DFT results

LDA predicts that the (100) surface of tetragonal TaNbSn (I4mm) (7.0 Å film) has an E_vac − EF of 4.22 eV. PBEsol predicts that a thin film exposing the (100) face of Pd2In3 (about 11 Å thick, with Mg for the outermost In) has an electronic DOS in a window of about ±0.2 eV centered on the Fermi energy of 0.374 states/eV per atom. vdW-DF3-opt1 gives parkerite-type Rh3Bi2Se2 an electronic DOS in a window of about ±0.4 eV centered on the Fermi energy of 0.502 states/eV per atom. r²SCAN predicts that v_{Pt} (q = 0) in tetragonal La2PtZn3Ga4 (P-4m2) (40-atom cell, from the pure elements) has a formation energy of 2.32 eV. AM05 gives Ru_{Si} (q = 0) (11-fold site) in trigonal Ru2Ni5Ge2Si2 (P3m1) (33-atom cell, from the pure elements) (remark: doubtful: it includes the strain energy of another functional's geometry) a formation energy of 2.83 eV. LDA gives the (110) surface of tetragonal ZrNbMn2 (P4/mmm) (4.3 Å film) a calculated energy band gap of 0.00 eV. HISS predicts that monoclinic LaTl5S4 (C2/m) has a calculated energy band gap of 1.38 eV. SevenNet-l3i5+D3(BJ) (machine-learned potential) predicts that triclinic Hf2ZrTiAsS7 (P1) (far pair) (remark: doubtful) has a pair interaction energy (negative = attractive) of -0.369 eV. PET-MAD-S 1.6+D3(BJ) (machine-learned potential) gives a 2D sheet of monoclinic InAt3 (C2/m) (1 layer) a formation energy per atom of -0.53 eV/atom. SOGGA predicts that Na_{Rb} in orthorhombic RbH3O2 (Cmc21) (1 in 6) (remark: doubtful: it includes the strain energy of another functional's geometry) has a ΔE_sub of 0.40 eV. LDA predicts that the (110) surface of WTiO4 (Pmc21) (3.6 Å film) (remark: doubtful: it includes the strain energy of another functional's geometry) has a surface energy γ of 0.73 J m-2. r²SCAN gives v_{S} (q = 0) (site 2 of 2) in trigonal Zn6S5Se (P31m) (36-atom cell) a calculated largest gap near EF of 2.560 eV and a calculated gap between the highest occupied and lowest unoccupied levels of 2.560 eV. r²SCAN gives tetragonal AgGa2AsSe2 (I-4m2) a formation energy per atom of -0.49 eV/atom. PET-MAD-S 1.6 (machine-learned potential) predicts that MgZn3STe3 (Amm2) has a formation energy per atom of -0.73 eV/atom. rVV10 gives monoclinic MnSn2O2Cl2 (C2/m) (remark: not the ground state) a compression modulus of 35 GPa. HSE06 predicts that In_{Sn} in monoclinic SnPtS2Se2 (C2) (1 in 4) has a calculated gap between the highest occupied and lowest unoccupied levels of 0.000 eV.